tetragonal AgSbTe2 (P4_2/mmc, tetragonal) was studied in r²SCAN+rVV10, where its DOS near EF (about ±0.4 eV) equals 0.430 states/eV per atom. Within CHGNet 0.3.0 (machine-learned potential), hexagonal WP (P-6m2, hexagonal) is found to have a bulk modulus B of 196 GPa. AuCo2Sn (P-6m2) was studied in PW91, where its net magnetization equals 0.65 Bohr magnetons per atom. Within revPBE, wurtzite SiGe (P6_3mc, hexagonal) (+1.5% (0001) biaxial strain) (remark: doubtful: the gap is so narrow that the bands may be inverted) is found to have a directional harmonic mean hole mass ⟨1/mh*⟩⁻¹ of 0.156 mₑ. Within DFT-PBEsol, cubic Mn3NCl3 (Pm-3m, cubic) (lattice fixed to that of Mg3NCl3) is found to have a net magnetization of 2.01 Bohr magnetons per atom. Within SevenNet-l3i5+D3(BJ) (machine-learned potential), trigonal MgCd3Zn2Te6 (P3m1, trigonal) (+1% (0001) biaxial strain) is found to have an average volume per atom of 32.8 Å^3/atom. Within DFT-PBE, orthorhombic Zr3TiS8 (Amm2, orthorhombic) (under 3 GPa) is found to have a maximum first-shell bond length around titanium of 2.816 Å and a relative volume variation of -3.110 %. Sr2ZrSnO6 (Pmm2) was studied in DFT-PBEsol, where its ΔEf equals -2.85 eV atom⁻¹.